Calculated properties

| Formula | System | Functional | Remark | Result |
|---|---|---|---|---|
| wurtzite Zn0.67Mg0.33O with Sr on 8.33% of the cation sites | stress-free, one quasi-random Zn28Mg16Sr4O48 cell, single domain | r²SCAN | not checked against measurements | piezoelectric constant e33 1.50 C/m²; piezoelectric constant e31 -0.57 C/m²; piezoelectric constant e15 -0.49 C/m²; piezoelectric constant e31,f of a clamped film -1.43 C/m² |
| B-doped wurtzite Al0.67Sc0.33N with B on 16.7% of cation sites | (0001) film, 0% epitaxial strain, one Al24Sc16B8N48 SQS supercell, single-domain state | DFT-LDA | not checked against measurements | piezoelectric constant e33 2.88 C/m²; piezoelectric constant e31 -0.74 C/m²; piezoelectric constant e15 -0.21 C/m²; piezoelectric constant e31,f of a clamped film -2.80 C/m² |
| HfO2:Sr (Pca2₁, 6.25% cation-site substitution, 3.12% of O sites vacant for charge balance) | σ = 0, Hf30Sr2O62 SQS (one configuration), monodomain, direction 1 = longest axis, direction 3 = +P defined from the fluorite structure | GGA-PBEsol | not checked against measurements | piezoelectric constant e33 -1.30 C/m²; piezoelectric constant e31 -1.30 C/m²; piezoelectric constant e32 -1.57 C/m²; piezoelectric constant e15 -0.27 C/m²; piezoelectric constant e24 0.50 C/m² |
| Mg-doped wurtzite ZnO with Mg on 33.3% of cation sites | (0001) film, +2% epitaxial strain, one Zn32Mg16O48 SQS supercell, single-domain state | GGA-PBEsol | not checked against measurements | piezoelectric constant e33 1.79 C/m²; piezoelectric constant e31 -0.54 C/m²; piezoelectric constant e15 -0.38 C/m²; piezoelectric constant e31,f of a clamped film -1.76 C/m² |
| Ca/Zr co-substituted wurtzite AlN with cation-site fractions of 8.33% Ca and 8.33% Zr | (0001) film, -2% epitaxial strain, one Al40Ca4Zr4N48 SQS supercell, single-domain state | r²SCAN | not checked against measurements | piezoelectric constant e33 1.23 C/m²; piezoelectric constant e31 -0.72 C/m²; piezoelectric constant e15 -0.51 C/m²; piezoelectric constant e31,f of a clamped film -1.16 C/m² |
| Zn/Hf co-substituted wurtzite Al0.67Sc0.33N with cation-site fractions of 8.33% Zn and 8.33% Hf | zero stress, one Al24Sc16Hf4Zn4N48 special quasirandom structure (SQS), single-domain | HSE | not checked against measurements; functionals disagree widely | piezoelectric constant e33 3.17 C/m² |
| polar orthorhombic (space group No. 29, Pca2_1) Hf0.5Zr0.5O2 containing W on 6.25% of cation sites and compensating cation-site vacancies on 3.12% of cation sites | σ = 0, Zr15Hf14W2O64 SQS (one configuration), monodomain, direction 1 = longest axis, direction 3 = +P defined from the fluorite structure | r2SCAN+rVV10 | not checked against measurements | piezoelectric constant e33 -1.71 C/m²; piezoelectric constant e31 -2.35 C/m²; piezoelectric constant e32 -1.76 C/m²; piezoelectric constant e15 -0.34 C/m²; piezoelectric constant e24 0.55 C/m² |
| ZrO2:Ba (Pca2₁, 3.12% cation-site substitution, 1.56% of O sites vacant for charge balance) | (001) film, 0% biaxial strain, Zr31BaO63 SQS cell, single domain, axis 1 = long axis, axis 3 ∥ P (fluorite reference) | r2SCAN+rVV10 | not checked against measurements | piezoelectric constant e33 -1.61 C/m²; piezoelectric constant e31 -1.63 C/m²; piezoelectric constant e32 -2.05 C/m²; piezoelectric constant e15 -0.26 C/m²; piezoelectric constant e24 0.64 C/m² |
| ZrO2:La (Pca2₁, 6.25% cation-site substitution, 1.56% of O sites vacant for charge balance) | (001) film, +2% biaxial strain, Zr30La2O63 SQS cell, single domain, axis 1 = long axis, axis 3 ∥ P (fluorite reference) | r²SCAN | not checked against measurements | piezoelectric constant e33 -2.16 C/m²; piezoelectric constant e31 -3.56 C/m²; piezoelectric constant e32 -2.36 C/m²; piezoelectric constant e15 -0.77 C/m²; piezoelectric constant e24 0.40 C/m² |
| ZrO2:Dy (Pca2₁, 6.25% cation-site substitution, 1.56% of O sites vacant for charge balance) | σ = 0, Zr30Dy2O63 SQS (one configuration), monodomain, direction 1 = longest axis, direction 3 = +P defined from the fluorite structure | r²SCAN | not checked against measurements | piezoelectric constant e33 -1.34 C/m²; piezoelectric constant e31 -1.54 C/m²; piezoelectric constant e32 -1.77 C/m²; piezoelectric constant e15 -0.23 C/m²; piezoelectric constant e24 0.71 C/m² |
| wurtzite AlN with Mg on 8.33% of the cation sites and Ti on 8.33% of the cation sites | (0001) film at +2% biaxial strain, one quasi-random Al40Mg4Ti4N48 cell, single domain | DFT-LDA | not checked against measurements | piezoelectric constant e33 2.62 C/m²; piezoelectric constant e31 -0.58 C/m²; piezoelectric constant e15 -0.18 C/m²; piezoelectric constant e31,f of a clamped film -1.93 C/m² |
| polar orthorhombic (Pca21) ZrO2 with Mg on 3.12% of the cation sites and compensating vacancies on 1.56% of the O sites | stress-free, one quasi-random Zr31MgO63 cell, single domain, axis 1 the long one and 3 along the polarization as counted from fluorite | HSE | not checked against measurements | piezoelectric constant e33 -1.24 C/m²; piezoelectric constant e31 -1.86 C/m²; piezoelectric constant e32 -1.74 C/m²; piezoelectric constant e15 -0.31 C/m²; piezoelectric constant e24 0.62 C/m² |
| Ca-doped wurtzite ZnO with Ca on 8.33% of cation sites | (0001) film, +1% epitaxial strain, one Zn44Ca4O48 SQS supercell, single-domain state | GGA-PBEsol | not checked against measurements | piezoelectric constant e33 1.56 C/m²; piezoelectric constant e31 -0.55 C/m²; piezoelectric constant e15 -0.42 C/m²; piezoelectric constant e31,f of a clamped film -1.52 C/m² |
| polar orthorhombic (Pca21) HfO2 with Mg on 3.12% of the cation sites and compensating vacancies on 1.56% of the O sites | (111) film at +2% biaxial strain, one quasi-random Hf31MgO63 cell, single domain, axis 1 the long one and 3 along the polarization as counted from fluorite | DFT-LDA | not checked against measurements | piezoelectric constant e33 -1.17 C/m²; piezoelectric constant e31 -1.56 C/m²; piezoelectric constant e32 -1.39 C/m²; piezoelectric constant e15 -0.23 C/m²; piezoelectric constant e24 0.77 C/m² |
| B-doped wurtzite Ga0.75Sc0.25N with B on 16.7% of cation sites | zero stress, one Ga28Sc12B8N48 special quasirandom structure (SQS), single-domain | r²SCAN | not checked against measurements | piezoelectric constant e33 1.42 C/m²; piezoelectric constant e31 -0.54 C/m²; piezoelectric constant e15 -0.18 C/m²; piezoelectric constant e31,f of a clamped film -1.19 C/m² |
| B-doped wurtzite GaN with B on 4.17% of cation sites | (0001) film, +3% epitaxial strain, one Ga46B2N48 SQS supercell, single-domain state | r2SCAN+rVV10 | not checked against measurements | piezoelectric constant e33 1.13 C/m²; piezoelectric constant e31 -0.14 C/m²; piezoelectric constant e15 -0.09 C/m²; piezoelectric constant e31,f of a clamped film -0.42 C/m² |
| polar orthorhombic ZrO2 containing Ge on 12.5% of the cation sites in a planar arrangement, adjacent cation planes normal to the a axis being filled in turn | fully relaxed (zero stress), Zr28Ge4O64 supercell, single ferroelectric domain, Voigt axes 1 ∥ long lattice vector and 3 ∥ P counted from fluorite | HSE | not checked against measurements | piezoelectric constant e33 -1.22 C/m²; piezoelectric constant e31 -1.88 C/m²; piezoelectric constant e32 -1.53 C/m²; piezoelectric constant e15 -0.27 C/m²; piezoelectric constant e24 0.70 C/m² |
| ZrO2:In (Pca2₁, 6.25% cation-site substitution, 1.56% of O sites vacant for charge balance) | σ = 0, Zr30In2O63 SQS (one configuration), monodomain, direction 1 = longest axis, direction 3 = +P defined from the fluorite structure | GGA-PBEsol | not checked against measurements | piezoelectric constant e33 -1.29 C/m²; piezoelectric constant e31 -1.36 C/m²; piezoelectric constant e32 -1.51 C/m²; piezoelectric constant e15 -0.15 C/m²; piezoelectric constant e24 0.74 C/m² |
| Gd-doped wurtzite AlN with Gd on 8.33% of cation sites | (0001) film, +3% epitaxial strain, one Al44Gd4N48 SQS supercell, single-domain state | r2SCAN+rVV10 | not checked against measurements | piezoelectric constant e33 2.25 C/m²; piezoelectric constant e31 -0.48 C/m²; piezoelectric constant e15 -0.14 C/m²; piezoelectric constant e31,f of a clamped film -1.39 C/m² |
| Gd-doped wurtzite Ga0.75Sc0.25N with Gd on 4.17% of cation sites | zero stress, one Ga34Sc12Gd2N48 special quasirandom structure (SQS), single-domain | HSE | not checked against measurements | piezoelectric constant e33 1.60 C/m²; piezoelectric constant e31 -0.50 C/m²; piezoelectric constant e15 -0.27 C/m²; piezoelectric constant e31,f of a clamped film -1.26 C/m² |
| B/Gd co-substituted wurtzite AlN with cation-site fractions of 16.7% B and 16.7% Gd | zero stress, one Al32B8Gd8N48 special quasirandom structure (SQS), single-domain | GGA-PBEsol | not checked against measurements | piezoelectric constant e33 1.82 C/m²; piezoelectric constant e31 -0.47 C/m²; piezoelectric constant e15 -0.40 C/m²; piezoelectric constant e31,f of a clamped film -1.20 C/m² |
| Sc-doped wurtzite GaN with Sc on 45.8% of cation sites | zero stress, one Ga26Sc22N48 special quasirandom structure (SQS), single-domain | r²SCAN | not checked against measurements | piezoelectric constant e33 2.08 C/m²; piezoelectric constant e31 -0.55 C/m²; piezoelectric constant e15 -0.20 C/m²; piezoelectric constant e31,f of a clamped film -1.95 C/m² |
| polar orthorhombic (Pca21) HfO2 with Ca on 6.25% of the cation sites and Mo on 6.25% of the cation sites | σ = 0, Hf28Ca2Mo2O64 SQS (one configuration), monodomain, direction 1 = longest axis, direction 3 = +P defined from the fluorite structure | DFT-LDA | not checked against measurements | piezoelectric constant e33 -1.55 C/m²; piezoelectric constant e31 -1.59 C/m²; piezoelectric constant e32 -1.44 C/m²; piezoelectric constant e15 -0.17 C/m²; piezoelectric constant e24 0.77 C/m² |
| polar orthorhombic (Pca21) HfO2 with Ce on 12.5% of the cation sites | (001) film at 0% biaxial strain, one quasi-random Hf28Ce4O64 cell, single domain, axis 1 the long one and 3 along the polarization as counted from fluorite | DFT-LDA | not checked against measurements | piezoelectric constant e33 -1.58 C/m²; piezoelectric constant e31 -1.08 C/m²; piezoelectric constant e32 -1.24 C/m²; piezoelectric constant e15 -0.07 C/m²; piezoelectric constant e24 0.72 C/m² |
| Be-doped wurtzite Zn0.67Mg0.33O with Be on 16.7% of cation sites | zero stress, one Zn24Mg16Be8O48 special quasirandom structure (SQS), single-domain | r²SCAN | not checked against measurements | piezoelectric constant e33 1.37 C/m²; piezoelectric constant e31 -0.61 C/m²; piezoelectric constant e15 -0.42 C/m²; piezoelectric constant e31,f of a clamped film -1.31 C/m² |
| In-doped wurtzite Al0.75Sc0.25N with In on 8.33% of cation sites | zero stress, one Al32Sc12In4N48 special quasirandom structure (SQS), single-domain | r2SCAN+rVV10 | not checked against measurements | piezoelectric constant e33 2.07 C/m²; piezoelectric constant e31 -0.69 C/m²; piezoelectric constant e15 -0.30 C/m²; piezoelectric constant e31,f of a clamped film -1.73 C/m² |
| Ca/Zr co-substituted wurtzite AlN with cation-site fractions of 8.33% Ca and 8.33% Zr | zero stress, one Al40Ca4Zr4N48 special quasirandom structure (SQS), single-domain | HSE | not checked against measurements | piezoelectric constant e33 1.75 C/m²; piezoelectric constant e31 -0.64 C/m²; piezoelectric constant e15 -0.35 C/m²; piezoelectric constant e31,f of a clamped film -1.36 C/m² |
| ZrO2:Sr (Pca2₁, 3.12% cation-site substitution, 1.56% of O sites vacant for charge balance) | (111) film, +3% biaxial strain, Zr31SrO63 SQS cell, single domain, axis 1 = long axis, axis 3 ∥ P (fluorite reference) | r²SCAN | not checked against measurements; the polar phase is strongly distorted | piezoelectric constant e33 -1.68 C/m²; piezoelectric constant e31 -3.18 C/m²; piezoelectric constant e32 -3.14 C/m²; piezoelectric constant e15 -0.32 C/m²; piezoelectric constant e24 0.92 C/m² |
| In/Y co-substituted wurtzite AlN with cation-site fractions of 12.5% In and 12.5% Y | zero stress, one Al36In6Y6N48 special quasirandom structure (SQS), single-domain | DFT-LDA | not checked against measurements | piezoelectric constant e33 1.81 C/m²; piezoelectric constant e31 -0.75 C/m²; piezoelectric constant e15 -0.44 C/m²; piezoelectric constant e31,f of a clamped film -1.51 C/m² |
| wurtzite AlN:Mg,Zr (12.5 cation% Mg, 12.5 cation% Zr, substituted as whole cation columns along c) | variable-cell relaxation to zero stress, Al36Mg6Zr6N48 supercell, single-domain state | GGA-PBEsol | not checked against measurements | piezoelectric constant e33 2.09 C/m²; piezoelectric constant e31 -0.75 C/m²; piezoelectric constant e15 -0.31 C/m²; piezoelectric constant e31,f of a clamped film -1.65 C/m² |
| In-doped wurtzite GaN with In on 33.3% of cation sites | (0001) film, -2% epitaxial strain, one Ga32In16N48 SQS supercell, single-domain state | GGA-PBEsol | not checked against measurements | piezoelectric constant e33 0.67 C/m²; piezoelectric constant e31 -0.68 C/m²; piezoelectric constant e15 -0.45 C/m²; piezoelectric constant e31,f of a clamped film -0.88 C/m² |
| magnesium-doped wurtzite ZnO, 50% of cation sites, column-ordered along the c direction | variable-cell relaxation to zero stress, Zn24Mg24O48 supercell, single-domain state | r2SCAN+rVV10 | not checked against measurements | piezoelectric constant e33 1.51 C/m²; piezoelectric constant e31 -0.65 C/m²; piezoelectric constant e15 -0.47 C/m²; piezoelectric constant e31,f of a clamped film -1.52 C/m² |